Computed values

V_O + N near the interface of a-Al<sub>2</sub>O<sub>3</sub> on a-InGaZnO<sub>4</sub>, z = 2.4 Å into amorphous InGaZnO<sub>4</sub>, with z = 0 at interface 1
functional: TASK
remark: one site in one model; a nearby site is lower; a lower state of another sort isn't counted; includes a wider rearrangement of the stack; its depth differs with its charge; the same calculation in HSE06 missed its lab check
+3/+2 CTL referenced to the VBM of amorphous InGaZnO<sub>4</sub>: 1.36 eV

Al substituting for Ga together with added F near the amorphous SiO<sub>2</sub>/amorphous InGaZnO<sub>4</sub> interface (structural model 2), z = 2.3 Å into amorphous InGaZnO<sub>4</sub>, with z = 0 at interface 1
functional: TASK
remark: one site in one model; a metastable level in HSE06; the glass itself may hold the carrier; the passivant doesn't stay bonded at the defect; includes a wider rearrangement of the stack; its depth differs with its charge; the same calculation in HSE06 missed its lab check
+1/0 CTL referenced to the VBM of amorphous InGaZnO<sub>4</sub>: 0.85 eV